With harmonic transition-state theory on rev-vdW-DF2, we obtain for the reaction HCl* → Cl* + H* on Mo(110) precovered with 10.7 O per nm² (1.12 nm² cell) (remark: this method missed its lab check on clean surfaces' barriers; an adsorbed state may be short-lived; the layer has a lower arrangement that the search missed; the saddle is mainly another motion than the bond's breaking) a log10 of the forward rate constant in s⁻¹ (200 °C) of 9.9, a log10 of the forward rate constant in s⁻¹ (300 °C) of 10.4 and a log10 of the forward rate constant in s⁻¹ (400 °C) of 10.7.
With harmonic transition-state theory on r2SCAN+rVV10//rev-vdW-DF2, we obtain for the surface reaction OH(ads) → H(ads) + O(ads) on Al/Ir-terminated IrAl(110) (remark: the same calculation in rev-vdW-DF2 missed its lab check on barriers) a log10 of the forward rate constant in s⁻¹ (200 °C) of 3.9, a log10 of the forward rate constant in s⁻¹ (300 °C) of 5.5, a log10 of the forward rate constant in s⁻¹ (400 °C) of 6.6 and a log10 of the backward rate constant in s⁻¹ (300 °C, per site at unit coverages) of 0.7.
Calculations on the dissociation of adsorbed CH3C(O)CHCCHCH into adsorbed CH3C(O)CHCCHC and H on Ir(111) with harmonic transition-state theory on rev-vdW-DF2 (remark: this method missed its lab check on barriers) yield a log10 of the forward rate constant in s⁻¹ (200 °C) of 8.6, a log10 of the forward rate constant in s⁻¹ (300 °C) of 9.4, a log10 of the forward rate constant in s⁻¹ (400 °C) of 9.9 and a log10 of the backward rate constant in s⁻¹ (300 °C, per site at unit coverages) of 8.7.
Calculations on the reaction CHNH2* → CHNH* + H* on N-terminated ε-TaN(10-11) with harmonic transition-state theory on optB88-vdW//rev-vdW-DF2 (remark: the same calculation in rev-vdW-DF2 missed its lab check on barriers) yield a log10 of the forward rate constant in s⁻¹ (200 °C) of 5.7, a log10 of the forward rate constant in s⁻¹ (300 °C) of 6.9, a log10 of the forward rate constant in s⁻¹ (400 °C) of 7.8 and a log10 of the backward rate constant in s⁻¹ (300 °C, per site at unit coverages) of -5.6.
Calculations on the reaction COOH* → CO2* + H* on Rh(211) with harmonic transition-state theory on r2SCAN+rVV10//rev-vdW-DF2 (remark: the same calculation in rev-vdW-DF2 missed its lab check on barriers; the slab's lower magnetic state isn't used) yield a log10 of the forward rate constant in s⁻¹ (200 °C) of 5.9, a log10 of the forward rate constant in s⁻¹ (300 °C) of 7.2, a log10 of the forward rate constant in s⁻¹ (400 °C) of 8.2 and a log10 of the backward rate constant in s⁻¹ (300 °C, per site at unit coverages) of 2.5.
With harmonic transition-state theory on r2SCAN+rVV10//rev-vdW-DF2, we obtain for the reaction AlH(CH3)2Cl* + TiCl3* → Ti(CH3)Cl3* + AlH(CH3)Cl* on Al-terminated γ-TiAl(110) (remark: the same calculation in rev-vdW-DF2 missed its lab check on barriers; a bond is so stretched that an adsorbate may be little more than its pieces; the energy of spin polarization is rev-vdW-DF2's; the slab's lower magnetic state isn't used) a log10 of the forward rate constant in s⁻¹ (200 °C, per site at unit coverages) of 5.0, a log10 of the forward rate constant in s⁻¹ (300 °C, per site at unit coverages) of 6.2 and a log10 of the forward rate constant in s⁻¹ (400 °C, per site at unit coverages) of 7.1.
Calculations on cyclo[C(CH(CH3)2)CH2CH2CH(CH3)CH2CH2](ads) → cyclo[C(CH(CH3)2)CH2CH2CH(CH3)CH2CH](ads) + H(ads) on Ru(10-15) with harmonic transition-state theory on rev-vdW-DF2 (remark: this method missed its lab check on barriers) yield a log10 of the forward rate constant in s⁻¹ (200 °C) of 13.0, a log10 of the forward rate constant in s⁻¹ (300 °C) of 13.1, a log10 of the forward rate constant in s⁻¹ (400 °C) of 13.1 and a log10 of the backward rate constant in s⁻¹ (300 °C, per site at unit coverages) of 5.6.
With harmonic transition-state theory on optB88-vdW//rev-vdW-DF2, we obtain for the dissociation of adsorbed WO2F into adsorbed WO2 and F on W(110) (remark: the same calculation in rev-vdW-DF2 missed its lab check on barriers) a log10 of the forward rate constant in s⁻¹ (200 °C) of -0.1, a log10 of the forward rate constant in s⁻¹ (300 °C) of 2.1, a log10 of the forward rate constant in s⁻¹ (400 °C) of 3.6 and a log10 of the backward rate constant in s⁻¹ (300 °C, per site at unit coverages) of 3.1.
With harmonic transition-state theory on RPBE//rev-vdW-DF2, we obtain for the reaction Mo((CH3)3CN)2N* → Mo((CH3)3CN)2* + N* on Mo/N-terminated β-Mo2N(001) (remark: the program warned about an electronic state) a log10 of the forward rate constant in s⁻¹ (200 °C) of 8.5, a log10 of the forward rate constant in s⁻¹ (300 °C) of 9.4, a log10 of the forward rate constant in s⁻¹ (400 °C) of 10.0 and a log10 of the backward rate constant in s⁻¹ (300 °C, per site at unit coverages) of 3.5.
With harmonic transition-state theory on RPBE//rev-vdW-DF2, we obtain for SiH2Cl2* → SiH2Cl* + Cl* on the Si-terminated tetragonal WSi2(112) surface (remark: the reactant is unbound in this method, so this means little) a log10 of the forward rate constant in s⁻¹ (200 °C) of 5.7, a log10 of the forward rate constant in s⁻¹ (300 °C) of 6.8 and a log10 of the forward rate constant in s⁻¹ (400 °C) of 7.5.
With harmonic transition-state theory on r2SCAN+rVV10//rev-vdW-DF2, we obtain for Ta(CH3)2(a) → Ta(CH2)(CH3)(a) + H(a) on the Si-terminated (10-12) face of TaSi2 (remark: the same calculation in rev-vdW-DF2 missed its lab check on barriers; the barrier may be too low, as DFT didn't follow the whole path) a log10 of the forward rate constant in s⁻¹ (200 °C) of 5.1, a log10 of the forward rate constant in s⁻¹ (300 °C) of 6.5, a log10 of the forward rate constant in s⁻¹ (400 °C) of 7.5 and a log10 of the backward rate constant in s⁻¹ (300 °C, per site at unit coverages) of 0.9.
With harmonic transition-state theory on RPBE//rev-vdW-DF2, we obtain for the reaction CH3Cl* → CH3* + Cl* on Al-terminated Al3Ta(110) a log10 of the forward rate constant in s⁻¹ (200 °C) of 5.1, a log10 of the forward rate constant in s⁻¹ (300 °C) of 6.4, a log10 of the forward rate constant in s⁻¹ (400 °C) of 7.4, a log10 of the backward rate constant in s⁻¹ (300 °C, per site at unit coverages) of -8.9 and a log10 of the reaction probability per collision from the gas (300 °C) of -8.7.
With harmonic transition-state theory on optB88-vdW//rev-vdW-DF2, we obtain for SiI2N(C(CH3)(NCH3))(CH3)* → SiIN(C(CH3)(NCH3))(CH3)* + I* on the Ni/Si-terminated NiSi(111) surface (remark: the same calculation in rev-vdW-DF2 missed its lab check on barriers) a log10 of the forward rate constant in s⁻¹ (200 °C) of 10.8, a log10 of the forward rate constant in s⁻¹ (300 °C) of 11.1, a log10 of the forward rate constant in s⁻¹ (400 °C) of 11.3 and a log10 of the backward rate constant in s⁻¹ (300 °C, per site at unit coverages) of 7.6.
Calculations on the dissociation of adsorbed COOH into adsorbed COH and O on Pt(111) with harmonic transition-state theory on rev-vdW-DF2 (remark: this method missed its lab check on barriers) yield a log10 of the forward rate constant in s⁻¹ (200 °C) of -10.3, a log10 of the forward rate constant in s⁻¹ (300 °C) of -6.3, a log10 of the forward rate constant in s⁻¹ (400 °C) of -3.4 and a log10 of the backward rate constant in s⁻¹ (300 °C, per site at unit coverages) of -1.5.
With harmonic transition-state theory on optB88-vdW//rev-vdW-DF2, we obtain for the elementary step CH3N(CH)CCH2* → CH3N(CH)CCH* + H* at the Al/Co-terminated (110) surface of CoAl (remark: the same calculation in rev-vdW-DF2 missed its lab check on barriers) a log10 of the forward rate constant in s⁻¹ (200 °C) of 10.6, a log10 of the forward rate constant in s⁻¹ (300 °C) of 11.1, a log10 of the forward rate constant in s⁻¹ (400 °C) of 11.4 and a log10 of the backward rate constant in s⁻¹ (300 °C, per site at unit coverages) of 4.6.
Calculations on cyclo[CH(SiI3)CHCHCHCH]* ⟶ (Cp)* + SiI3* on NbSi2(10-12) with Si termination with harmonic transition-state theory on rev-vdW-DF2 (remark: this method missed its lab check on barriers) yield a log10 of the forward rate constant in s⁻¹ (200 °C) of 6.1, a log10 of the forward rate constant in s⁻¹ (300 °C) of 7.6, a log10 of the forward rate constant in s⁻¹ (400 °C) of 8.6, a log10 of the backward rate constant in s⁻¹ (300 °C, per site at unit coverages) of -0.5 and a log10 of the reaction probability per collision from the gas (300 °C) of 0.0.
Calculations on RuHCl3(a) → RuCl3(a) + H(a) on the Al-terminated (100) face of RuAl with harmonic transition-state theory on rev-vdW-DF2 (remark: this method missed its lab check on barriers) yield a log10 of the forward rate constant in s⁻¹ (200 °C) of 0.9, a log10 of the forward rate constant in s⁻¹ (300 °C) of 3.2 and a log10 of the forward rate constant in s⁻¹ (400 °C) of 4.8.
Calculations on the decomposition SiH2F* → SiH2* + F* over Si-terminated IrSi(011), indexed with b < a < c with harmonic transition-state theory on RPBE//rev-vdW-DF2 (remark: the saddle has no imaginary mode on a rigid slab) yield a log10 of the forward rate constant in s⁻¹ (200 °C) of 8.0, a log10 of the forward rate constant in s⁻¹ (300 °C) of 8.8, a log10 of the forward rate constant in s⁻¹ (400 °C) of 9.4 and a log10 of the backward rate constant in s⁻¹ (300 °C, per site at unit coverages) of 6.3.
With harmonic transition-state theory on optB88-vdW//rev-vdW-DF2, we obtain for SiHCl3* dissociation into SiCl3* and H* on the Si-terminated (112) surface of tetragonal MoSi2 with 16.9 preadsorbed F atoms per nm² (simulation cell of 1.24 nm² in the surface plane) (remark: the same calculation in rev-vdW-DF2 missed its lab check on clean surfaces' barriers; the surface itself rearranges; the layer rearranges into a higher form than its reference, and a lower one may exist; may include a further rebuilding of the surface; further bonds break past the saddle) a log10 of the forward rate constant in s⁻¹ (200 °C) of -23.1, a log10 of the forward rate constant in s⁻¹ (300 °C) of -16.9, a log10 of the forward rate constant in s⁻¹ (400 °C) of -12.6, a log10 of the backward rate constant in s⁻¹ (300 °C, per site at unit coverages) of -5.7 and a log10 of the reaction probability per collision from the gas (300 °C, if the layer doesn't block it) of -28.6.
With harmonic transition-state theory on rev-vdW-DF2, we obtain for the reaction SiHOH* → SiOH* + H* on Si-terminated Mo3Si(110) (remark: this method missed its lab check on barriers) a log10 of the forward rate constant in s⁻¹ (200 °C) of 10.2, a log10 of the forward rate constant in s⁻¹ (300 °C) of 10.7 and a log10 of the forward rate constant in s⁻¹ (400 °C) of 11.1.
With harmonic transition-state theory on RPBE//rev-vdW-DF2, we obtain for the dissociation of adsorbed Al(N(CH3)2)Cl2 into adsorbed AlCl2 and adsorbed N(CH3)2 on Al/Ni-terminated NiAl(110) a log10 of the forward rate constant in s⁻¹ (200 °C) of 4.9, a log10 of the forward rate constant in s⁻¹ (300 °C) of 6.5, a log10 of the forward rate constant in s⁻¹ (400 °C) of 7.6, a log10 of the backward rate constant in s⁻¹ (300 °C, per site at unit coverages) of 12.0 and a log10 of the reaction probability per collision from the gas (300 °C) of -4.3.
Calculations on the reaction Ni(Me-amd)* → Ni(CH3NC(CH3)NCH2)* + H* on Ni(111) (Me-amd: N,N'-dimethylacetamidinate) with harmonic transition-state theory on r2SCAN+rVV10//rev-vdW-DF2 (remark: the same calculation in rev-vdW-DF2 missed its lab check on barriers) yield a log10 of the forward rate constant in s⁻¹ (200 °C) of 6.4, a log10 of the forward rate constant in s⁻¹ (300 °C) of 7.6, a log10 of the forward rate constant in s⁻¹ (400 °C) of 8.5 and a log10 of the backward rate constant in s⁻¹ (300 °C, per site at unit coverages) of 5.0.
Calculations on the reaction SiOCH(CH3)2* → CH3CH(CH3)O* + Si* on Si-terminated C54-TiSi2(111) with harmonic transition-state theory on optB88-vdW//rev-vdW-DF2 (remark: the same calculation in rev-vdW-DF2 missed its lab check on barriers) yield a log10 of the forward rate constant in s⁻¹ (200 °C) of 3.4, a log10 of the forward rate constant in s⁻¹ (300 °C) of 4.9 and a log10 of the forward rate constant in s⁻¹ (400 °C) of 6.0.
Calculations on the reaction Al(CH3)Br2* → AlBr2* + CH3* on Al/Sc-terminated Al3Sc(111) with harmonic transition-state theory on RPBE//rev-vdW-DF2 yield a log10 of the forward rate constant in s⁻¹ (200 °C) of 2.3, a log10 of the forward rate constant in s⁻¹ (300 °C) of 4.0, a log10 of the forward rate constant in s⁻¹ (400 °C) of 5.1, a log10 of the backward rate constant in s⁻¹ (300 °C, per site at unit coverages) of 7.3 and a log10 of the reaction probability per collision from the gas (300 °C) of -5.2.